Simulation summary

Compound	System	Functional	Remark	Result
reaction Ru(PhEt)(chd)* → Ru(cyclo[C(CHCH3)CHCHCHCHCH])(chd)* + H* on Ru(0001) precovered with 0.6 PhEt per nm²	1.59 nm² cell, PhEt: ethylbenzene, chd: 1,3-cyclohexadiene	harmonic transition-state theory on optB88-vdW//rev-vdW-DF2	the same calculation in rev-vdW-DF2 missed its lab check on clean surfaces' barriers; may be too fast, as any rise to the separated fragments isn't counted	log10 of the forward rate constant in s⁻¹ (200 °C) 10.0; log10 of the forward rate constant in s⁻¹ (300 °C) 10.6; log10 of the forward rate constant in s⁻¹ (400 °C) 11.0
*CH3NC(CH3)O + *O → *CH3C(O)NCH2 + *OH on Rh(111)	-	harmonic transition-state theory on r2SCAN+rVV10//rev-vdW-DF2	the same calculation in rev-vdW-DF2 missed its lab check on barriers; the slab's lower magnetic state isn't used	log10 of the forward rate constant in s⁻¹ (200 °C, per site at unit coverages) -1.0; log10 of the forward rate constant in s⁻¹ (300 °C, per site at unit coverages) 1.3; log10 of the forward rate constant in s⁻¹ (400 °C, per site at unit coverages) 3.0; log10 of the backward rate constant in s⁻¹ (300 °C, per site at unit coverages) 1.6
decomposition of surface-bound SiF4 to surface-bound SiF3 and fluorine adatom on Mo(321)	-	harmonic transition-state theory on RPBE//rev-vdW-DF2	the saddle is mainly another motion than the bond's breaking; the reactant is unbound in this method, so this means little	log10 of the forward rate constant in s⁻¹ (200 °C) 9.3; log10 of the forward rate constant in s⁻¹ (300 °C) 9.8; log10 of the forward rate constant in s⁻¹ (400 °C) 10.1
reaction SiO* → O* + Si* on Si-terminated NbSi2(10-12)	-	harmonic transition-state theory on RPBE//rev-vdW-DF2	the surface itself rearranges	log10 of the forward rate constant in s⁻¹ (200 °C) 8.5; log10 of the forward rate constant in s⁻¹ (300 °C) 9.2; log10 of the forward rate constant in s⁻¹ (400 °C) 9.8; log10 of the backward rate constant in s⁻¹ (300 °C, per site at unit coverages) 6.3; log10 of the reaction probability per collision from the gas (300 °C) 0.0
reaction Ti(CH3CH(CH3)O)3(NH2)* → Ti(CH3CH(CH3)O)3(NH)* + H* on N/Ti-terminated TiN(100)	-	harmonic transition-state theory on r2SCAN+rVV10//rev-vdW-DF2	the same calculation in rev-vdW-DF2 missed its lab check on barriers	log10 of the forward rate constant in s⁻¹ (200 °C) -0.8; log10 of the forward rate constant in s⁻¹ (300 °C) 1.6; log10 of the forward rate constant in s⁻¹ (400 °C) 3.3; log10 of the backward rate constant in s⁻¹ (300 °C, per site at unit coverages) 6.3
decomposition of surface-bound CH2CH2CH2C to surface-bound CHCH2CH2C and hydrogen adatom on Ir(211)	-	harmonic transition-state theory on r2SCAN+rVV10//rev-vdW-DF2	the same calculation in rev-vdW-DF2 missed its lab check on barriers	log10 of the forward rate constant in s⁻¹ (200 °C) 11.4; log10 of the forward rate constant in s⁻¹ (300 °C) 11.7; log10 of the forward rate constant in s⁻¹ (400 °C) 11.9; log10 of the backward rate constant in s⁻¹ (300 °C, per site at unit coverages) 6.8
surface reaction SiHI(ads) → SiH(ads) + I(ads) on C49-TiSi2(021) with Si termination (lattice parameters a < c < b)	-	harmonic transition-state theory on optB88-vdW//rev-vdW-DF2	the same calculation in rev-vdW-DF2 missed its lab check on barriers	log10 of the forward rate constant in s⁻¹ (200 °C) 11.1; log10 of the forward rate constant in s⁻¹ (300 °C) 11.4; log10 of the forward rate constant in s⁻¹ (400 °C) 11.6; log10 of the backward rate constant in s⁻¹ (300 °C, per site at unit coverages) 5.5
the reaction SiCl2I* → SiClI* + Cl* on Si-terminated Mo3Si(110)	-	harmonic transition-state theory on rev-vdW-DF2	this method missed its lab check on barriers	log10 of the forward rate constant in s⁻¹ (200 °C) 9.2; log10 of the forward rate constant in s⁻¹ (300 °C) 9.9; log10 of the forward rate constant in s⁻¹ (400 °C) 10.3; log10 of the backward rate constant in s⁻¹ (300 °C, per site at unit coverages) 10.8
reaction of adsorbed ScCp2Cl with adsorbed AlCl3 to give adsorbed ScCp2 and adsorbed AlCl4 on the Al/Sc-terminated (111) surface of Al3Sc	-	harmonic transition-state theory on optB88-vdW//rev-vdW-DF2	the same calculation in rev-vdW-DF2 missed its lab check on barriers; further bonds break past the saddle	log10 of the forward rate constant in s⁻¹ (200 °C, per site at unit coverages) 5.5; log10 of the forward rate constant in s⁻¹ (300 °C, per site at unit coverages) 6.8; log10 of the forward rate constant in s⁻¹ (400 °C, per site at unit coverages) 7.7; log10 of the backward rate constant in s⁻¹ (300 °C, per site at unit coverages) 13.1
reaction cyclo[CH2CH2CHCHCH]* → CpH* + H* on Mo/N-terminated β-Mo2N(001)	-	harmonic transition-state theory on RPBE//rev-vdW-DF2	-	log10 of the forward rate constant in s⁻¹ (200 °C) 10.1; log10 of the forward rate constant in s⁻¹ (300 °C) 10.7; log10 of the forward rate constant in s⁻¹ (400 °C) 11.1; log10 of the backward rate constant in s⁻¹ (300 °C, per site at unit coverages) 6.5
NH2NH* → NH2N* + H* on the N-terminated ε-TaN(10-11) surface	-	harmonic transition-state theory on optB88-vdW//rev-vdW-DF2	the same calculation in rev-vdW-DF2 missed its lab check on barriers	log10 of the forward rate constant in s⁻¹ (200 °C) 5.3; log10 of the forward rate constant in s⁻¹ (300 °C) 6.6; log10 of the forward rate constant in s⁻¹ (400 °C) 7.6; log10 of the backward rate constant in s⁻¹ (300 °C, per site at unit coverages) -1.9
the reaction AlH* → Al* + H* on Cu(111)	-	harmonic transition-state theory on optB88-vdW//rev-vdW-DF2	the same calculation in rev-vdW-DF2 missed its lab check on barriers	log10 of the forward rate constant in s⁻¹ (200 °C) 6.9; log10 of the forward rate constant in s⁻¹ (300 °C) 8.0; log10 of the forward rate constant in s⁻¹ (400 °C) 8.7; log10 of the backward rate constant in s⁻¹ (300 °C, per site at unit coverages) 10.8